Calculated properties

Within HSE06 hybrid DFT, monoclinic K3YNp2Te6 [#12] is found to have a theoretical band gap of 1.73 eV. Within r2SCAN+rVV10, triclinic K2RaBr6 [#2] is found to have a theoretical band gap of 2.33 eV.